First-principles data

Calculations on a (121) slab of perovskite GaHoO3 with r2SCAN+rVV10 yield a surface energy per unit area of 1.75 J m⁻². Calculations on a (221) slab of AlY3S6 in Cmc2_1 with r2SCAN+rVV10 yield a surface energy per unit area of 0.76 J m⁻². Calculations on a (211) slab of CsCl-type InPd with r²SCAN yield a surface energy per unit area of 0.99 J m⁻². With r²SCAN, we obtain for a (21-31) slab of MgBa3Si8 in R32 a surface energy per unit area of 0.63 J m⁻². Calculations on a (111) slab of Ru2Y2O7 pyrochlore with r²SCAN (remark: may be polar) yield a surface energy per unit area of 1.30 J m⁻². Calculations on a (100) slab of BiPtSc in F-43m with r²SCAN yield a surface energy per unit area of 1.18 J m⁻². With r²SCAN, we obtain for a (001) slab of GaCd2CuS4 in Cm a surface energy per unit area of 0.39 J m⁻². With r²SCAN, we obtain for a (110) slab of NiMg4Li3 in P4/mmm (spin-paired calculation) a surface energy per unit area of 0.77 J m⁻². Calculations on a (010) slab of Fe5B2 in Cmmm with r2SCAN+rVV10 yield a surface energy per unit area of 3.01 J m⁻². Calculations on a (133) slab of C2F6 in C2/m with r2SCAN+rVV10 yield a surface energy per unit area of 0.11 J m⁻². With r2SCAN+rVV10, we obtain for the (110) surface of antiperovskite La3InO in Pm-3m a surface energy per unit area of 1.29 J m⁻². With r2SCAN+rVV10, we obtain for a (311) slab of AlGa7Sb8 in F-43m a surface energy per unit area of 0.77 J m⁻². With r²SCAN, we obtain for a (20-25) slab of CsKCl2O8 in R-3m a surface energy per unit area of 0.21 J m⁻². With r²SCAN, we obtain for a (311) slab of Suzuki phase MgLi6Br8 a surface energy per unit area of 0.27 J m⁻². Calculations on the (10-12) surface of Hf3ZrN4 in P63/mmc with r²SCAN yield a surface energy per unit area of 2.09 J m⁻². With r²SCAN, we obtain for a (001) slab of ZrSc3O in P4/mmm a surface energy per unit area of 1.19 J m⁻².